| crystal | symmetry | case | method | remark | formation energy E_f [eV] |
|---|---|---|---|---|---|
| Mg3Nb6O11 | P-3m1 | neutral magnesium-site vacancy (V_{Mg}), Wyckoff 1a, (x, y, z) = (0, 0, 0), Mg-rich chemical potentials | r2SCAN meta-GGA | - | 3.41 |
| MgIr3Si7 | R-3c | neutral Ir vacancy, Ir-rich | r2SCAN meta-GGA | - | 3.97 |
| CaFeLaO6V | Pc | neutral oxygen-site vacancy (v_{O}), Wyckoff 2a, (x, y, z) = (0.06, 0.03, 0.29), O-rich chemical potentials | r2SCAN+U | - | 4.18 |
| As4CdSi2Zn | I-4 | neutral silicon-site vacancy (V_{Si}), Wyckoff position 2d at (0, 0.5, 0.75), in the Si-rich limit | r2SCAN meta-GGA | ends as another defect, in which one As atom has moved into the empty site | 2.23 |
| MgRu2Sc3 | P4/mmm | neutral magnesium-site vacancy (V_{Mg}), Mg-rich limit | r2SCAN meta-GGA | - | 1.24 |
| La8PS3Te4 | R-3m | neutral sulfur-site vacancy (V_{S}), S-rich limit | r2SCAN+rVV10 | - | 5.64 |
| Sn5Te6 | R-3m | neutral tellurium-site vacancy (V_{Te}), Wyckoff position 6c at (0, 0, 0.19), Te-rich limit | r2SCAN+rVV10 | - | 1.19 |
| Ag2O2Pd | Immm | neutral silver-site vacancy (V_{Ag}), Ag-rich limit | r2SCAN meta-GGA | - | 0.42 |
| Gd2Si2O7 | P21/c | neutral O vacancy, site 4e at 0.41 0.72 0.47, O-rich | r2SCAN meta-GGA | - | 5.70 |
| HfCrP | Pnma | neutral Cr vacancy, Cr-rich | r2SCAN meta-GGA | - | 1.03 |
| tetradymite-type Bi2SeTe2 | - | neutral tellurium-site vacancy (V_{Te}), Te-rich limit | r2SCAN+rVV10 | - | 1.81 |
| LaNi2Si | R-3m | neutral lanthanum-site vacancy (V_{La}), La-rich limit | r2SCAN meta-GGA | - | 3.39 |